crystal, symmetry, theory, remark, result
cubic AgAl5S8, F-43m, r2SCAN, -, static dielectric constant 11
Ba2F5, Ibam, r2SCAN, "has imaginary modes; may be too low, without LO-TO splitting", highest phonon frequency 314 cm-1